DFT results

crystal & system & method & remark & result \\
\hline
free-standing (112) slab of tetragonal (P42/nmc) HfO$_{2}$ with 8 cation layers & indexed with a = 3.6 Å, b = 3.6 Å, c = 5.2 Å, 1 × (O → 2 Cl) per 36 Å² surface cell on each side & one-shot HSE06 on r²SCAN+rVV10 orbitals and geometries & not checked against measurements; it may have no barrier to the lower form; only metastable & E$_{surf}$ (mean of both faces, relative to the crystal and free HCl and H2O at 0 K) 0.45 J/m2; energy with respect to the bulk monoclinic (P21/c) phase and isolated HCl and H$_{2}$O molecules at 0 K 282.0 meV per cation; E$_{sub}$ per substitution of 2 Cl for one O on the pristine slab, using HCl and producing H$_{2}$O (negative when energetically favoured) -2.830 eV; ionisation potential shift relative to the clean slab (measured from the bulk valence band maximum, averaged over the two faces) 3.30 eV \\
free-standing (112) slab of tetragonal (P42/nmc) Hf$_{0.5}$Zr$_{0.5}$O$_{2}$ with 8 cation layers & 1 peroxo-type O adatom(s) per 37 Å² surface cell on each side, layer-by-layer Hf/Zr ordering, indices of the 3.6 × 3.6 × 5.2 Å bulk cell & r²SCAN+rVV10 & not checked against measurements & E$_{surf}$ (mean of both faces, relative to the crystal and free O2 at 0 K) 1.70 J/m2; relative energy ΔE taking the bulk m-phase (P21/c) and isolated O$_{2}$ at 0 K as zero 581.6 meV per cation; energy of the parent bulk crystal relative to the bulk monoclinic (P21/c) phase 94.9 meV per cation; absolute difference in E$_{vac}$ between the top and bottom surfaces 0.00 eV \\
free-standing (100) slab of tetragonal (P42/nmc) ZrO$_{2}$ with 8 cation layers & indexed with a = 3.6 Å, b = 3.6 Å, c = 5.2 Å, coverage of 1 HCl per 37 Å² on each surface & LDA on r²SCAN+rVV10 geometries & not checked against measurements & E$_{surf}$ (mean of both faces, relative to the crystal and free HCl at 0 K) 0.60 J/m2; relative energy ΔE taking the bulk m-phase (P21/c) and isolated HCl at 0 K as zero 229.9 meV per cation; energy of the parent bulk crystal relative to the bulk monoclinic (P21/c) phase 54.7 meV per cation \\